First-principles data

FeSiB in Cmcm, (151) surface by r2SCAN => specific surface energy 0.97 J/m2
LaSc4Au5 in P4/mmm by r²SCAN+rVV10 => bulk modulus B0 110 GPa
As4Se4 in P2_1/c by r²SCAN+D4 => crystallographic density Dx 4.68 g/cc, energy above the lowest-energy combination of other phases 4 meV per atom; vs expt.: density = 4.811 g/cm³ (monoclinic)
MgSnAsP in I2_12_12_1 by DD-r²SCANH with spin-orbit coupling => lowest direct band-to-band transition energy minus band gap in DD-r2SCANH 0.00 eV
Y2AgSe in Cmcm by HSE06 => computed E_gap 0.00 eV
CsLaCdTe3 in Cmcm by r²SCAN+rVV10 => computed direct band gap 2.11 eV
Ce3Pd3Bi4 in I-43d, (211) surface by r2SCAN => molecular H2S adsorption energy (DFT, r2SCAN) -0.67 eV
Tl2InGaTe4 in I-42m by r²SCAN+rVV10 => crystallographic density Dx 7.21 g/cc, energy above the lowest-energy combination of other phases 3 meV per atom, atomization energy per atom 3.01 eV per atom
FeCo5Ga6 in Immm by r2SCAN => V/N 11.8 A^3/atom
SrMg5P4 in P-3m1 by HSE06 => enthalpy of formation -0.91 eV per atom
TiNb2C2 in C2/c, dilute solid solution of nitrogen by r2SCAN => heat of solution of nitrogen on the carbon sublattice -2.75 eV, enthalpy of solution of N substituting for C at the solubility limit 0.59 eV, change in supercell volume on replacing one carbon atom with nitrogen -2.1 Å³
(21-3) MgAg3Al surface in P2_1/c by r2SCAN (remark: on (21−3), next to Ag and Mg) => ΔE‡_diss from H2(g) (r²SCAN) 0.851 eV, DFT-r2SCAN energy of side-by-side H2 dissociation products 0.13 eV, energy of the H2 dissociation transition state with the r2SCAN functional 0.85 eV
YPdSn in P-62m by r2SCAN => lowest antisite pair formation energy 1.42 eV
Zr3P in P4_2/n by PBEsol => magnetization M 0.00 Bohr magnetons per atom
Ca3Ni6Ge2 in Im-3m by r2SCAN => enthalpy of formation -0.33 eV per atom
(33-1) Mg2ZnS3 surface in Cc by r²SCAN+rVV10 => specific surface energy 0.74 J/m2
Cs7KPd4I24 in I-42m, no spin by HSEsol => crystallographic density Dx 5.12 g/cc
Sc4Se5S in C2/m by r2SCAN => bulk modulus B0 51 GPa
ScTi2N3 in P-3m1 by r2SCAN => V/N 10.0 A^3/atom
(10-11) Pd3Te8 surface in R-3 by r2SCAN => specific surface energy 0.31 J/m2
Ca2Ge7O16 in P-4b2, interstitial O by r²SCAN, against HSE06's band edges => donor ionization energy 3.37 eV, acceptor CTL w.r.t. VBM 2.90 eV, depth ΔE of the deepest defect level from the closer of Ec and Ev 2.16 eV
AuSi7O16 in C2 by r2SCAN (remark: the magnetic order is undecided) => magnetization M 0.04 Bohr magnetons per atom
(11-1) Ba2GeP2 surface in P2_1/c by r2SCAN => VBM depth below vacuum 2.91 eV
Tl2SrO4 in Pnma by r2SCAN => crystallographic density Dx 9.15 g/cc, energy above the lowest-energy combination of other phases -32 meV per atom, atomization energy per atom 3.96 eV per atom
YVO4 in I4_1/amd, ion: H, by: interstitial, directions: 3 by a search for hops corrected in HSE06 (with a learned potential, which alone relaxed some or all structures) => energy barrier for interstitial hydrogen migration in three dimensions with the HSE06 hybrid functional 0.624 eV
CaHfSi2O7 in C2 by HSE06 => enthalpy of formation -3.23 eV per atom
In32SbP31 in P-43m, no spin by r²SCAN+rVV10 => enthalpy of formation -0.34 eV per atom
Sr7CaMn4Fe4O24 in R3m by r²SCAN+U => largest atom-resolved magnetic moment 3.55 μB, spontaneous magnetization 0.58 T, spin polarization ratio at the Fermi energy (absolute value) 6 %, FM stabilisation energy against the most favourable competing order -22 meV per magnetic atom
Na5Hf2F13 in C2/m by r2SCAN => crystallographic density Dx 4.59 g/cc, energy above the lowest-energy combination of other phases -14 meV per atom, atomization energy per atom 5.09 eV per atom
Mn15Ni16Sn in Fm-3m, (311) surface by r2SCAN => specific surface energy 2.11 J/m2
Sc3BiO in Pm-3m by r²SCANh => V/N 18.4 A^3/atom
Cu16Cd7ZnO32 in I-4 by PBEsol => crystallographic density Dx 6.75 g/cc, energy above the lowest-energy combination of other phases 10 meV per atom